{"compound": "V2O3F", "space_group": "Amm2, #38", "method": "r2SCAN+U shifted to the HSE06 gap", "refractive index along the a axis at 589 nm": 3.37, "index of refraction for b-polarized light (589 nm)": 3.63, "refractive index at 589 nm for light polarized along c": 3.07}
{"compound": "FrFeI3", "space_group": "C2/c, #15", "method": "r2SCAN+U+rVV10 shifted to the HSE06 gap", "n (λ = 589 nm, E at 32° to a)": 2.08, "index of refraction for b-polarized light (589 nm)": 2.08, "n at 589 nm along the indicatrix axis 32° from the crystallographic c axis": 2.14}
{"compound": "(NH4)2SnP4O13", "space_group": "P-1, #2", "method": "r2SCAN+rVV10 shifted to the HSE06 gap", "index of refraction at 30° to the b-axis for a wavelength of 589 nm": 1.58, "n (λ = 589 nm, E at 29° to a)": 1.58, "n at 589 nm along the indicatrix axis 31° from the crystallographic c axis": 1.59}
{"compound": "CuAsO4", "space_group": "C2/c, #15", "method": "r2SCAN shifted to the HSE06 gap", "index of refraction for b-polarized light (589 nm)": 2.11, "n at 589 nm along the indicatrix axis 41° from the crystallographic c axis": 2.30, "n (λ = 589 nm, E at 34° to a)": 2.41}
{"compound": "Cs2KNaTe2", "space_group": "Ibam, #72", "method": "r2SCAN+rVV10 shifted to the HSE06 gap", "refractive index along the a axis at 589 nm": 2.14, "index of refraction for b-polarized light (589 nm)": 2.17, "refractive index at 589 nm for light polarized along c": 2.14}
{"compound": "NaCaYCl6", "space_group": "P-31c, #163", "method": "r2SCAN+rVV10 shifted to the HSE06 gap", "ordinary refractive index at 589 nm": 1.71, "refractive index at 589 nm for light polarized along c": 1.69}
{"compound": "Rb2HgNpBr6", "space_group": "R-3", "method": "r2SCAN+rVV10 shifted to the HSE06 gap", "ordinary refractive index at 589 nm": 1.20, "refractive index at 589 nm for light polarized along c": 1.18}
{"compound": "Sr2YCu2CoO7", "space_group": "Ima2", "method": "r2SCAN+U shifted to the HSE06 gap", "refractive index along the a axis at 589 nm": 2.12, "index of refraction for b-polarized light (589 nm)": 2.47, "refractive index at 589 nm for light polarized along c": 2.46}
{"compound": "delta-TaON", "method": "r2SCAN shifted to the HSE06 gap", "ordinary refractive index at 589 nm": 2.63, "refractive index at 589 nm for light polarized along c": 2.60}
{"compound": "NiTeS", "space_group": "Pmn21, #31", "method": "r2SCAN shifted to the HSE06 gap", "refractive index along the a axis at 589 nm": 2.76, "index of refraction for b-polarized light (589 nm)": 3.82, "refractive index at 589 nm for light polarized along c": 2.91}
{"compound": "Pb3MnBr8", "space_group": "C222", "method": "r2SCAN+U+rVV10 shifted to the HSE06 gap", "refractive index along the a axis at 589 nm": 2.32, "index of refraction for b-polarized light (589 nm)": 2.21, "refractive index at 589 nm for light polarized along c": 2.39}
{"compound": "Rb3Tm3ThTe8", "space_group": "R-3m", "method": "r2SCAN+rVV10 shifted to the HSE06 gap", "ordinary refractive index at 589 nm": 2.96, "refractive index at 589 nm for light polarized along c": 2.56}
{"compound": "Na2Ag2NpTe4", "space_group": "C2/m, #12", "method": "r2SCAN+rVV10 shifted to the HSE06 gap", "n (λ = 589 nm, E at 18° to a)": 2.65, "refractive index n for 589 nm light polarised nearly perpendicular to (010)": 2.83, "n at 589 nm along the indicatrix axis 9° from the crystallographic c axis": 2.94}
{"compound": "Cu2Mn3Ti(PO4)6", "space_group": "P1, #1", "method": "r2SCAN+U shifted to the HSE06 gap", "refractive index at 589 nm nearly normal to the ab plane": 1.97, "index of refraction at 42° to the b-axis for a wavelength of 589 nm": 2.06, "n (λ = 589 nm, E at 15° to a)": 2.10}
{"compound": "KCoMnS3", "space_group": "P21/m, #11", "method": "r2SCAN shifted to the HSE06 gap", "n at 589 nm along the indicatrix axis 49° from the crystallographic c axis": 1.87, "n (λ = 589 nm, E at 33° to a)": 2.35, "index of refraction for b-polarized light (589 nm)": 3.91}
{"compound": "Ce2(CN2)N2", "space_group": "P-3m1, #164", "method": "r2SCAN shifted to the HSE06 gap", "ordinary refractive index at 589 nm": 3.18, "refractive index at 589 nm for light polarized along c": 3.46}
{"compound": "Cm(OH)3", "space_group": "P63/m", "method": "r2SCAN shifted to the HSE06 gap", "ordinary refractive index at 589 nm": 1.82, "refractive index at 589 nm for light polarized along c": 1.84}
{"compound": "Na2LiZnCl5", "space_group": "Cmc21, #36", "method": "r2SCAN shifted to the HSE06 gap", "refractive index along the a axis at 589 nm": 1.69, "index of refraction for b-polarized light (589 nm)": 1.69, "refractive index at 589 nm for light polarized along c": 1.70}
{"compound": "Na2Al2Te3S", "space_group": "C2, #5", "method": "r2SCAN+rVV10 shifted to the HSE06 gap", "refractive index along the a axis at 589 nm": 2.37, "index of refraction for b-polarized light (589 nm)": 2.48, "n(589 nm, E ⊥ ab)": 2.51}
{"compound": "SnS2", "space_group": "P63/mmc, #194", "method": "r2SCAN+rVV10 shifted to the HSE06 gap", "ordinary refractive index at 589 nm": 2.66, "refractive index at 589 nm for light polarized along c": 2.40, "experiment": "SnS2 (P-3m1): refractive index 2.85 (in the basal plane), refractive index 2.16 (along c)"}
{"compound": "Cs2ZnPdCl6", "space_group": "I4/mmm", "method": "r2SCAN+rVV10 shifted to the HSE06 gap", "ordinary refractive index at 589 nm": 2.10, "refractive index at 589 nm for light polarized along c": 2.03}
{"compound": "Na4ErY3Se8", "space_group": "R-3m", "method": "r2SCAN+rVV10 shifted to the HSE06 gap", "ordinary refractive index at 589 nm": 2.56, "refractive index at 589 nm for light polarized along c": 2.39}
{"compound": "Pm2MgTiO6", "space_group": "P21/c, #14", "method": "r2SCAN shifted to the HSE06 gap", "n at 589 nm along the indicatrix axis 22° from the crystallographic c axis": 2.10, "index of refraction for b-polarized light (589 nm)": 2.13, "n (λ = 589 nm, E at 13° to a)": 2.14}
{"compound": "Cs2Hf2O5", "space_group": "C2/m, #12", "method": "r2SCAN shifted to the HSE06 gap", "index of refraction for b-polarized light (589 nm)": 1.78, "refractive index at 589 nm nearly normal to the bc plane": 1.80, "n at 589 nm along the indicatrix axis 3° from the crystallographic c axis": 1.89}
{"compound": "FeZrF6", "space_group": "Immm", "method": "r2SCAN+U shifted to the HSE06 gap", "refractive index along the a axis at 589 nm": 1.47, "index of refraction for b-polarized light (589 nm)": 1.47, "refractive index at 589 nm for light polarized along c": 1.48}
{"compound": "CsAgCdBr4", "space_group": "P21/m, #11", "method": "r2SCAN+rVV10 shifted to the HSE06 gap", "index of refraction for b-polarized light (589 nm)": 1.89, "refractive index at 589 nm normal to the bc plane": 1.91, "refractive index at 589 nm for light polarized along c": 1.93}
{"compound": "Li2LaBiSe4", "space_group": "P2/m, #10", "method": "r2SCAN shifted to the HSE06 gap + spin-orbit coupling", "n (λ = 589 nm, E at 24° to a)": 3.72, "n at 589 nm along the indicatrix axis 45° from the crystallographic c axis": 3.86, "index of refraction for b-polarized light (589 nm)": 4.13}
{"compound": "CsK2ZrCl8", "space_group": "P2/m", "method": "r2SCAN+rVV10 shifted to the HSE06 gap", "refractive index along the a axis at 589 nm": 0.70, "index of refraction for b-polarized light (589 nm)": 1.77, "n(589 nm, E ⊥ ab)": 1.77}
{"compound": "K2Hg2TeO6", "space_group": "C2/m, #12", "method": "r2SCAN shifted to the HSE06 gap", "refractive index at 589 nm nearly normal to the ab plane": 1.88, "n (λ = 589 nm, E at 10° to a)": 2.07, "index of refraction for b-polarized light (589 nm)": 2.09}
{"compound": "Tl2MgNpS4", "space_group": "P2/m, #10", "method": "r2SCAN+rVV10 shifted to the HSE06 gap", "n (λ = 589 nm, E at 38° to a)": 2.87, "index of refraction for b-polarized light (589 nm)": 2.94, "n at 589 nm along the indicatrix axis 21° from the crystallographic c axis": 3.04}
{"compound": "CsTaOCl4", "space_group": "C2, #5", "method": "r2SCAN+rVV10 shifted to the HSE06 gap", "index of refraction for b-polarized light (589 nm)": 1.92, "n at 589 nm along the indicatrix axis 54° from the crystallographic c axis": 1.97, "n (λ = 589 nm, E at 33° to a)": 2.00}
{"compound": "AgIn(HPO4)2", "space_group": "P21/c, #14", "method": "r2SCAN shifted to the HSE06 gap", "n (λ = 589 nm, E at 40° to a)": 1.67, "index of refraction for b-polarized light (589 nm)": 1.68, "n at 589 nm along the indicatrix axis 45° from the crystallographic c axis": 1.68}